## orthorhombic SrY2CoO5 [Immm]
GGA-PBEsol results
remark: without LO-TO splitting
maximum zone-center phonon frequency (no LO-TO splitting): 847 1/cm

## trigonal SbB2P3 [P3m1]
r2SCAN meta-GGA results
remark: doubtful: it includes the strain energy of another functional's geometry
formation energy per atom: -0.08 eV atom⁻¹